Calculated properties

formula, symmetry, system, method, remark, result
amorphous 2:1:1 indium-gallium-zinc oxide, -, "O atom (neighbours Zn at 1.91 Å (which has 4 O), Zn at 1.98 Å (4 O), In at 2.20 Å (5 O), In at 2.39 Å (6 O); 2.67 Å from the defect) at an O vacancy (charge +2; the missing O was bonded to 3 In and 1 Zn; nearest metals In at 2.2 Å, In at 2.6 Å, Zn at 2.7 Å, In at 2.7 Å and In at 3.3 Å), 1 eV broadening, energy scale calibrated to ZnO's measured peak", r2SCAN with half a core hole, such values missed their lab check; a learned potential made the glass; includes a lasting rearrangement of the glass, "X-ray absorption onset E_onset at the O K edge (0.25 Mb criterion) 531.46 eV; center of mass of the O K-edge XAS spectrum between 528 and 548 eV 538.49 eV; O K-edge XAS peak position (1st of 4 peaks) 534.4 eV; E_peak (O K-edge XAS, 2nd of 4 peaks) 539.0 eV; position of the 3rd of 4 oxygen K-edge X-ray absorption peaks 544.3 eV; position of the 4th of 4 absorption peaks at the O K edge 546.2 eV"
Al(C2H5)3Cl* → Al(C2H5)3* + Cl* on the Al-terminated Ni2Al3(10-11) surface, -, -, harmonic transition-state theory on rev-vdW-DF2, "this method missed its lab check on barriers; no saddle, and the path may rise further; a reactant or product has no intact minimum", log10 of the forward rate constant in s⁻¹ at 200 °C 8.6; log10 of the forward rate constant in s⁻¹ at 300 °C 9.6; log10 of the forward rate constant in s⁻¹ at 400 °C 10.3
hydroxyl-terminated hexagonal La2O3(0001) with a surface OH density of 10.0 nm⁻², -, "surface O atom (bonded to 3 La, and to B of the adsorbate; 0.8 Å below the adsorbate-free surface's top heavy atom) beside reacted B2H6 (rearranged), coverage 0.83 per nm²", HSE06 ΔSCF on r2SCAN+rVV10 geometries, "its lab check passed, but had no case like this; one of several forms of this termination; the surface is metastable, as it has a lower form; other products may be lower; a little less sure, as it converged slowly", "EB(O 1s) (adsorbate-free surface E_vac = 0, calibrated to one experimental line) 533.78 eV"
vanadium-doped β-Ga2O3 (C2/m) at a doping level of 6.3×10²⁰ cm⁻³ (1.67% of the gallium sites), -, "periodic array of neutral dopants, site beside 6 O, at the undoped r2SCAN lattice, no spin-orbit coupling", LAK on r2SCAN geometries, not checked against measurements, centroid of the lowest majority-spin V d-derived conduction-band level above the VBM 3.60 eV; lower band edge of the lowest majority-channel V d resonance in the conduction band with respect to the VBM 3.60 eV; top of the lowest majority-spin V d level in the conduction band above the valence band edge 3.61 eV; electron occupancy of the lowest spin-up (majority) V d level in the conduction band 0.0 %; share on V of the lowest majority-spin V d level in the conduction band 88 %
amorphous Ga-Zn oxide (Ga:Zn = 1:1), -, "Zn atom (bonded to 5 O at 1.96 to 2.34 Å), defect-free, quenched sample 4", HSE06 on r2SCAN geometries, such values missed their lab check; a learned potential made the glass, C_Q(⁶⁷Zn) 15.1 MHz
c-indium sesquioxide, -, "Ga-Si pair (GaIn–SiIn), charge +1, C1 symmetry", HSE06 at r2SCAN's lattice, -, "interatomic distance d_Si–O from the defect Si, averaged over 4 adjacent O atoms 1.686 Å"
a shorted capacitor of tetragonal (P4mm) PbTiO3 (001) between O-ended IrO2(110) electrodes, -, "11 cation planes thick, ending in TiO2, rutile IrO2 strained to fit the film, abrupt single-domain model", spin-polarized r2SCAN+rVV10 on geometries relaxed without spin, "the same calculation in r2SCAN+rVV10 missed its lab check; an electrode reconstructed; a band edge is near the Fermi level in r2SCAN+rVV10, so carriers may spill into the film; includes any change in the interface's bonding", change in electron barrier height on polarisation reversal (pointing away from the electrode minus towards it) 0.49 eV
gas-phase dissociation LaEt2(NH2)⁺ → LaEt(NH2) + C2H5⁺, -, -, ωB97M-V//ωB97X-D3(BJ), not checked against measurements, dissociation energy (T = 0 K) 4.10 eV
reaction Ru(CH2CHCHCH2)(PhEt)* + O* → Ru(CH2CHCHCH)(PhEt)* + OH* on Ru(0001) precovered with 7.5 O per nm², -, "1.59 nm² cell, PhEt: ethylbenzene", optB88-vdW//rev-vdW-DF2, "the same calculation in rev-vdW-DF2 missed its lab check on clean surfaces' barriers; an adsorbate's ring lies on the surface, and has nearly left its metal; an adsorbed state may be short-lived; the barrier may be far too high, as the path may not begin at the reactant's lowest pose", activation energy Ea (reference: reactants adsorbed separately) 1.84 eV
monoclinic hafnium dioxide, "P2_1/c, No. 14", "Sc-Ta pair (ScHf–TaHf), charge +1, spin 1/2, about C1 symmetry, nucleus: O with 3 Hf at 2.04 to 2.15 Å, 2.76 Å from the atom with the most spin", DFT-HSE06, -, principal component of A(¹⁷O) with the smallest absolute value 0.33 MHz; oxygen-17 hyperfine interaction tensor eigenvalue with the middle absolute value 0.73 MHz; largest-magnitude principal value of the ¹⁷O hyperfine tensor -26.9 MHz; core-polarization contribution to the ¹⁷O isotropic hyperfine coupling constant 7.66 MHz
gas-phase dissociation Mo(CO)4(py) → Mo(CO)3(py) + CO, -, py: pyridine, r2SCAN-D4//ωB97X-D3(BJ), not checked against measurements, D_0 1.68 eV
amorphous Ga-Zn oxide (Ga:Zn = 2:1), -, "O atom (bonded to 2 Ga and 1 Zn; to 2 Ga and 2 Zn without the defect; 3.59 Å from the defect) at an O vacancy with one H 2.5 Å away (charge -1; as H on metal; the missing O was bonded to 2 Ga and 2 Zn; the metals nearest to the vacant site are Zn at 1.6 Å, Ga at 2.1 Å, Ga at 2.2 Å, Zn at 2.4 Å and Ga at 3.6 Å)", LAK on r2SCAN geometries, such values missed their lab check; a learned potential made the glass; metals trap two of the electrons, NQCC C_Q for ¹⁷O -2.37 MHz
periclase (magnesia), -, "Li-N pair (LiMg–NO), charge 0, spin 1, about C2v symmetry, nucleus: Mg with 5 O at 2.03 to 2.12 Å and 1 N at 2.19 Å, 2.19 Å from the atom with the most spin, mean of 4 alike", DFT-HSE06, "the sign means little, as η is near 1", CQ(²⁵Mg) 1.90 MHz; η_EFG 0.95
interstitial C near the interface of SiO2 on the polar faces of 4H-SiC (model 3), -, "1.3 Å into the amorphous SiO2 from interface 1, the Si face, (0001), of 4H-SiC against SiO2, bonded to 1 O + 1 Si at charge +2, bonded to 1 O + 2 Si at charge -2", DFT-HSE06, one site in one model; includes a wider rearrangement of the stack; this method missed its lab check, U_eff (q = +1) 0.48 eV; U_eff (q = 0) 2.62 eV; U_eff (q = -1) 0.43 eV
isolated h-BN monolayer, -, "one impact of a neutral 25 eV Ar atom, incident along the normal, aimed at a point 0.1 Å from the highest B atom, on a line that passes 0.10 Å from B at the top and 1.38 Å from N at the top, slab at 0 K", r2SCAN molecular dynamics, "not checked against measurements; one trajectory, not a mean", Ar kinetic energy after reflection 0.83 eV; final-to-initial energy ratio of scattered Ar 3.3 %; exit angle of the scattered Ar from the surface normal 1 °; total scattering angle of reflected Ar with respect to the incident beam direction 179 °
pristine β-Si3N4(0001), -, "band of the antisymmetric deformation of CH3 bonded to N (4 modes per cell) at the reacting site after the step SiMe3(NMe2) → SiMe3* + NMe2*, 1.5 nm² cell", r2SCAN+rVV10, the product may have lower forms, assigned motion's contribution to the vibrational band 77 %